First-principles data

Compound & Space group & Case & Functional & Shortest He-Ni interatomic distance [Å] & He offset from the closest perfect-lattice Ni position (a vacancy) [Å] \\
\hline
cubic Ni & Fm-3m & one helium atom captured by a single vacancy, ferromagnetic, He next to 12 Ni & RPBE & 2.54 & 0.00 \\